Simulation summary

Task: estimate the r2SCAN result for a two-dimensional crystal of MoSe2Te6W3 (remark: doubtful: it includes the strain energy of another functional's geometry).
Answer: mixing enthalpy ΔH_mix with respect to W2SeTe3 and Mo2SeTe3 in the same 2D structure 0.980 meV atom⁻¹